HSE06 hybrid DFT gives P substituting for In near the interface of Al$_2$O$_3$ with In-terminated InP(001) (0.4 Å into the InP from interface 1, the upper cation-terminated (001) face of InP against Al2O3, at a site bonded to 3 O + 2 P) (remark: one site in one model; one charge is only metastable; a charge may be bound only by the small cell; this method missed its lab check) a trap energy E$_T$ − E$_V$ for the 0/-1 transition, with respect to the InP valence band of 2.00 eV, an energy from the 0/-1 defect transition level up to the InP CBM of -0.68 eV, an E$_t$ − E$_v$ (0/-1), a-Al$_2$O$_3$ of 3.72 eV, an E$_{CBM}$(a-Al$_2$O$_3$) − ε(0/-1) of 1.72 eV, a trap energy E$_T$ − E$_V$ for the 0/-2 transition, with respect to the InP valence band of 1.76 eV and an energy from the 0/-2 defect transition level up to the InP CBM of -0.44 eV.